Computed values

Crystal  Case  Method  Remark  Minimum non-bonding separation of adsorbate Al from surface H [Å]  Largest change in Al-N bond length on adsorption [Å]
Al(NMe2)3 adsorbed on Si0.5Ge0.5(100)-(2×1), with one H on each dimer atom  coverage 0.82 per nm², intact  r²SCAN+rVV10  one random arrangement of the alloy; at best metastable, as a reacted form is lower in r2SCAN+rVV10  2.31  0.014